DFT results

When AgF2O2Ta (space group P21/m, monoclinic) is calculated with r2SCAN+SOC, the VB spin splitting is 0.00 meV, the VB spin-splitting coefficient α is 0.00 eV Å, the conduction-electron spin splitting is 0.00 meV and the spin-splitting coefficient αCB is 0.00 eV Å.
We ran r2SCAN+rVV10 on CsAgBr2 (space group P4/nmm) and found that its valence-band separation Ev1 − Ev2 is 0.00 eV.